First-principles data

r2SCAN with spin–orbit coupling predicts that AgInSe2 in R-3m (remark: The undoped crystal's own electrons and holes change the coefficient by 10 μV/K or more up to 10²¹ per cm³ at 300 K, up to 10²¹ at 600 K and up to 10²¹ at 900 K, and the second set's often at heavier doping and lower temperature too. Those values hang on the overlap, and on giving electrons and holes the same relaxation time. r2SCAN can close a real gap. HSE06 gives these bands a gap of 0.15 eV) has a number density of carriers of each sign without doping at 300 K of 1.5e+20 cm^-3, a number density of carriers of each sign without doping at 600 K of 2.5e+20 cm^-3 and a number density of carriers of each sign without doping at 900 K of 3.7e+20 cm^-3.

r2SCAN with spin–orbit coupling predicts that orthorhombic calcium aluminum silicide Ca₃Al₂Si₂ in Immm, orthorhombic (remark: The undoped crystal's own electrons and holes change the coefficient by 10 μV/K or more up to 10²¹ per cm³ at 300 K, up to 10²¹ at 600 K and up to 10²¹ at 900 K, and the second set's often at heavier doping and lower temperature too. Those values, of which some even have their sign reversed, hang on the overlap, and on giving electrons and holes the same relaxation time. r2SCAN can close a real gap. HSE06 gives these bands no gap) has a number density of carriers of each sign without doping at 300 K of 3e+21 cm^-3, a number density of carriers of each sign without doping at 600 K of 3e+21 cm^-3 and a number density of carriers of each sign without doping at 900 K of 3e+21 cm^-3.

r2SCAN with spin–orbit coupling gives monoclinic barium zinc bismuth phosphide Ba₂ZnBiP in P2₁/m, monoclinic (remark: The undoped crystal's own electrons and holes change the coefficient by 10 μV/K or more up to 10¹⁸ per cm³ at 600 K and up to 10¹⁹ at 900 K, and the second set's often at heavier doping and lower temperature too. Those values hang on the gap, and on giving electrons and holes the same relaxation time. r2SCAN usually makes a gap too narrow. HSE06 gives these bands a gap of 0.64 eV) a number density of carriers of each sign without doping at 300 K of 4.5e+15 cm^-3, a number density of carriers of each sign without doping at 600 K of 9.1e+17 cm^-3 and a number density of carriers of each sign without doping at 900 K of 7.5e+18 cm^-3.

r2SCAN with spin–orbit coupling predicts that tetragonal ordered Hg₀.₅Zn₀.₅Te in P4̄m2, tetragonal (remark: The undoped crystal's own electrons and holes change the coefficient by 10 μV/K or more up to 10¹⁸ per cm³ at 600 K and up to 10¹⁹ at 900 K, and the second set's often at heavier doping and lower temperature too. Those values, of which some even have their sign reversed, hang on the gap, and on giving electrons and holes the same relaxation time. r2SCAN usually makes a gap too narrow. HSE06 gives these bands a gap of 0.67 eV) has a number density of carriers of each sign without doping at 300 K of 3e+15 cm^-3, a number density of carriers of each sign without doping at 600 K of 2.1e+17 cm^-3 and a number density of carriers of each sign without doping at 900 K of 1.3e+18 cm^-3.

r2SCAN with spin–orbit coupling gives ZrPdSi in Pnma (remark: The undoped crystal's own electrons and holes change the coefficient by 10 μV/K or more up to 10²¹ per cm³ at 300 K, up to 10²¹ at 600 K and up to 10²¹ at 900 K, and the second set's often at heavier doping and lower temperature too. Those values, of which some even have their sign reversed, hang on the overlap, and on giving electrons and holes the same relaxation time. HSE06 gives these bands no gap) a number density of carriers of each sign without doping at 300 K of 1.4e+20 cm^-3, a number density of carriers of each sign without doping at 600 K of 2.3e+20 cm^-3 and a number density of carriers of each sign without doping at 900 K of 4.1e+20 cm^-3.

HSE06 with spin–orbit coupling predicts that Ag3SnP7 in P21/m has a number density of carriers of each sign without doping at 600 K of 2.1e+15 cm^-3 and a number density of carriers of each sign without doping at 900 K of 1.5e+17 cm^-3.

HSE06 with spin–orbit coupling gives rhombohedral Sn₃As₂Te₂S₄ in R3̄m, rhombohedral a number density of carriers of each sign without doping at 300 K of 2e+17 cm^-3, a number density of carriers of each sign without doping at 600 K of 3.6e+18 cm^-3 and a number density of carriers of each sign without doping at 900 K of 1.5e+19 cm^-3.

HSE06 with spin–orbit coupling gives monoclinic Ag₂CdSiSe₂S₂ in C2, monoclinic a number density of carriers of each sign without doping at 900 K of 1.1e+15 cm^-3.